Simulation summary

Crystal; Symmetry; Method; Remark; net spin moment [μB/atom]
ordered AgGa0.5Al0.5Te0.0625Se1.9375; P1; HSEsol; -; 0.00
Cd3Er; Cmcm; DFT (r2SCAN); 4f moments left out; 0.00
AlBiTeCl4; I-4; r²SCAN+rVV10; -; 0.00
Ti4ZnAl5; P4/m; DFT (r2SCAN); -; 0.00